Simulation summary

H diffusion along the coincidence interface of Mo(110) with Ti-terminated TiN(111), matched at 14:13 surface cells, rotated by 0.8°, TiN strained by 0.2% and -2.7% by DFT-r2SCAN (remark: this method missed its lab check; an idealized interface) -> ΔE_sub of H relative to the most stable H state there 2.61 eV, energy penalty for interstitial occupancy by H relative to its most stable state there 0.00 eV
H grain-boundary diffusion in bcc Mo, Σ9 (221)/[1-10] symmetric tilt boundary by RPBE (remark: the same calculation in r2SCAN missed its lab check) -> ΔE_sub of H relative to the most stable H state there 0.52 eV, energy penalty for interstitial occupancy by H relative to its most stable state there 0.00 eV
hydrogen diffusion along the Σ11 (113)[1-10] symmetric tilt grain boundary in face-centered cubic copper by DFT-PBEsol (remark: the same calculation in r2SCAN missed its lab check) -> ΔE_sub of H relative to the most stable H state there 0.92 eV, energy penalty for interstitial occupancy by H relative to its most stable state there 0.00 eV